Calculated properties

Crystal & Space group & Case & Functional & Remark & Result \\
\hline
amorphous Al$_{2}$O$_{3}$ with 7.2 OH/nm² & - & reaction O-H* + SnCl4 → O-SnCl3* + HCl, in-plane cell area 1.11 nm² & ωB97M-V//r2SCAN+rVV10 & r2SCAN+rVV10 missed its lab check on barriers; one patch of a glass that a learned potential made; other bonds change too; the products lie above the transition state; the slab has a lower form & activation barrier (from the adsorbed state) 0.68 eV; transition-state energy (relative to the separated reactants) -0.96 eV \\
monoclinic hafnium dioxide & - & hafnium-vacancy-assisted migration of hafnium-site niobium, path: the lowest for long-range travel along one line, charge -3 & DFT (r2SCAN) & a rival form or path lies close; not checked against measurements & migration barrier at a hydrostatic volume change of -1.5% 3.354 eV; migration barrier at a hydrostatic volume change of +1.5% 3.152 eV; migration barrier at -2% biaxial strain in the (001) plane 3.300 eV; migration barrier at +2% biaxial strain in the (001) plane 3.276 eV; migration barrier at -1% strain under uniaxial stress along [100] 3.337 eV; migration barrier at +1% strain under uniaxial stress along [100] 3.181 eV \\
gas-phase reaction BF3 + H2S → BF2(SH) + HF & - & - & transition-state theory on r2SCAN-D4//PBE0-D3(BJ) & not checked against measurements; the barrier from the reactants' complex may be much higher & log10 of the rate per molecule in s⁻¹ under 100 Pa of the co-reactant (200 °C) -8.7; log10 of the rate per molecule in s⁻¹ under 100 Pa of the co-reactant (300 °C) -6.6; log10 of the rate per molecule in s⁻¹ under 100 Pa of the co-reactant (400 °C) -5.2 \\
beta-silicon nitride & - & selenium-on-nitrogen substitution (Se$_{\mathrm{N}}$), ground-state structure at each charge state q & hybrid DFT (HSE06) & not checked against measurements & relaxation volume (charge +1, Fermi level at the valence band top) 11.4 Å³; relaxation volume (charge +1, Fermi level at the conduction band bottom) 13.6 Å³; slope of the formation energy with tensile biaxial strain in the (001) plane (charge +1, Fermi level at the valence band top) -269 meV/%; slope of the formation energy with tensile strain under uniaxial stress along [100] (charge +1, Fermi level at the valence band top, minimum over orientations) -195 meV/%; slope of the formation energy with tensile strain under uniaxial stress along [100] (charge +1, Fermi level at the valence band top, maximum over orientations) 6 meV/% \\
N vacancy at the 180° domain wall on (11-20) in wurtzite AlN & - & wall: armchair IDB, defect charge: +1, wall area per defect: 107 Å² & HSE06 on r2SCAN+rVV10 geometries & not checked against measurements; uncorrected for its images' field, which can attract the wall & binding energy to the wall (positive if they attract) 0.206 eV; size of its energy difference between the two domains 0.000 eV \\
the gas-phase dissociative electron attachment e⁻ + MoSCl3 → MoSCl2 + Cl⁻ & - & - & ωB97M-V//ωB97X-D3(BJ) & not checked against measurements & thermochemical threshold energy at 0 K -0.31 eV \\
amorphous In-Ga-Zn oxide (In:Ga:Zn = 5:1:3) & - & In atom (neighbours O at 2.07, 2.10, 2.15, 2.15 and 2.23 Å; nearest metal Zn at 2.94 Å; 2.32 Å from the defect) at an O vacancy (charge +2; the missing O was bonded to 3 In and 1 Ga; nearest metals In at 2.3 Å, In at 2.3 Å, Ga at 2.5 Å, In at 2.6 Å and In at 3.4 Å) & HSE06 ΔSCF on r2SCAN geometries & not checked against measurements; a learned potential made the glass; without the cell's charged background, about 0.2 eV higher per unit of positive charge & core-level In 3d binding-energy shift (relative to its element's mean in the defect-free film) 0.29 eV \\
LaPd & Cmcm & - & LAK & not checked against measurements & product ρλ of resistivity and mean free path (constant mean free path, along a) 13.0 ×10⁻¹⁶ Ω m²; product ρλ of resistivity and mean free path (constant mean free path, along b) 17.4 ×10⁻¹⁶ Ω m²; product ρλ of resistivity and mean free path (constant mean free path, along c) 9.39 ×10⁻¹⁶ Ω m²; product ρλ of resistivity and mean free path (constant mean free path, averaged over directions) 12.5 ×10⁻¹⁶ Ω m² \\